Simulation summary

Task: estimate the r2SCAN meta-GGA result for SrPd2As2 (I4/mmm).
Answer: reflectivity (450 nm) 46 %, reflectivity (550 nm) 44 %, reflectivity (633 nm) 51 % and reflectivity (650 nm) 49 %

Q: What does r2SCAN meta-GGA give for ZrIr5P (P4/mmm)?
A: The reflectivity (450 nm) is 53 %, the reflectivity (550 nm) is 45 %, the reflectivity (633 nm) is 48 % and the reflectivity (650 nm) is 49 %.

Q: What does r2SCAN meta-GGA give for Mg5PdIn4 (P4/mmm)?
A: The reflectivity (450 nm) is 78 %, the reflectivity (550 nm) is 80 %, the reflectivity (633 nm) is 81 % and the reflectivity (650 nm) is 81 %.

Task: estimate the r2SCAN meta-GGA result for AgAuO2 (I4122).
Answer: reflectivity (450 nm) 21 %, reflectivity (550 nm) 17 %, reflectivity (633 nm) 29 % and reflectivity (650 nm) 31 %

Task: estimate the r2SCAN meta-GGA result for Rh3Sn2 (P-3m1).
Answer: reflectivity (450 nm) 48 %, reflectivity (550 nm) 52 %, reflectivity (633 nm) 52 % and reflectivity (650 nm) 52 %

Task: estimate the r2SCAN meta-GGA result for InGa2 (I4/mmm).
Answer: reflectivity (450 nm) 92 %, reflectivity (550 nm) 91 %, reflectivity (633 nm) 91 % and reflectivity (650 nm) 91 %

Q: What does r2SCAN meta-GGA give for TiCu2Ga3 (Cmmm)?
A: The reflectivity (450 nm) is 54 %, the reflectivity (550 nm) is 51 %, the reflectivity (633 nm) is 52 % and the reflectivity (650 nm) is 53 %.

Task: estimate the r2SCAN meta-GGA result for Sr4NiRh2C5 (C2/m).
Answer: reflectivity (450 nm) 33 %, reflectivity (550 nm) 33 %, reflectivity (633 nm) 34 % and reflectivity (650 nm) 35 %

Q: What does r2SCAN meta-GGA give for A15 V3Au?
A: The reflectivity (450 nm) is 59 %, the reflectivity (550 nm) is 62 %, the reflectivity (633 nm) is 61 % and the reflectivity (650 nm) is 61 %.

Task: estimate the r2SCAN+rVV10 result for Cs2MgInSb2 (Ibam).
Answer: reflectivity (450 nm) 32 %, reflectivity (550 nm) 34 %, reflectivity (633 nm) 38 % and reflectivity (650 nm) 37 %

Q: What does r2SCAN meta-GGA give for SmAuAs2 (Cmce)?
A: The reflectivity (450 nm) is 47 %, the reflectivity (550 nm) is 52 %, the reflectivity (633 nm) is 50 % and the reflectivity (650 nm) is 50 %.

Q: What does r2SCAN+rVV10 give for La4Bi2SeS (Imma)?
A: The reflectivity (450 nm) is 36 %, the reflectivity (550 nm) is 32 %, the reflectivity (633 nm) is 28 % and the reflectivity (650 nm) is 28 %.

Task: estimate the r2SCAN meta-GGA result for ScFe3Rh4 (P4/mmm).
Answer: reflectivity (450 nm) 58 %, reflectivity (550 nm) 60 %, reflectivity (633 nm) 60 % and reflectivity (650 nm) 60 %

Q: What does r2SCAN meta-GGA give for Hf5Ru6Al (Immm)?
A: The reflectivity (450 nm) is 45 %, the reflectivity (550 nm) is 49 %, the reflectivity (633 nm) is 51 % and the reflectivity (650 nm) is 51 %.

Task: estimate the r2SCAN meta-GGA result for Pd5TlAs (P4/mmm).
Answer: reflectivity (450 nm) 55 %, reflectivity (550 nm) 65 %, reflectivity (633 nm) 64 % and reflectivity (650 nm) 64 %

Q: What does r2SCAN meta-GGA give for Nb6PtC4 (Cmcm)?
A: The reflectivity (450 nm) is 48 %, the reflectivity (550 nm) is 52 %, the reflectivity (633 nm) is 53 % and the reflectivity (650 nm) is 54 %.

Task: estimate the r2SCAN meta-GGA result for Y4AgIn3 (P4/mmm).
Answer: reflectivity (450 nm) 56 %, reflectivity (550 nm) 57 %, reflectivity (633 nm) 56 % and reflectivity (650 nm) 56 %

Task: estimate the r2SCAN meta-GGA result for Sc3HfAu4 (R-3m).
Answer: reflectivity (450 nm) 29 %, reflectivity (550 nm) 32 %, reflectivity (633 nm) 46 % and reflectivity (650 nm) 48 %

Task: estimate the r2SCAN meta-GGA result for La2RhAl3 (P63/mmc).
Answer: reflectivity (450 nm) 57 %, reflectivity (550 nm) 57 %, reflectivity (633 nm) 57 % and reflectivity (650 nm) 57 %

Task: estimate the r2SCAN meta-GGA result for ScAu2Zn2 (I4/mmm).
Answer: reflectivity (450 nm) 56 %, reflectivity (550 nm) 56 %, reflectivity (633 nm) 64 % and reflectivity (650 nm) 66 %

Task: estimate the r2SCAN meta-GGA result for Ag5Sb (C2/m).
Answer: reflectivity (450 nm) 68 %, reflectivity (550 nm) 65 %, reflectivity (633 nm) 67 % and reflectivity (650 nm) 68 %

Q: What does r2SCAN meta-GGA give for NbRhZn2 (F-43m)?
A: The reflectivity (450 nm) is 56 %, the reflectivity (550 nm) is 61 %, the reflectivity (633 nm) is 71 % and the reflectivity (650 nm) is 70 %.

Task: estimate the r2SCAN+rVV10 result for GeTeSe (C2/m).
Answer: reflectivity (450 nm) 33 %, reflectivity (550 nm) 32 %, reflectivity (633 nm) 31 % and reflectivity (650 nm) 31 %

Q: What does r2SCAN meta-GGA give for TaVGe (P-62m)?
A: The reflectivity (450 nm) is 55 %, the reflectivity (550 nm) is 58 %, the reflectivity (633 nm) is 56 % and the reflectivity (650 nm) is 57 %.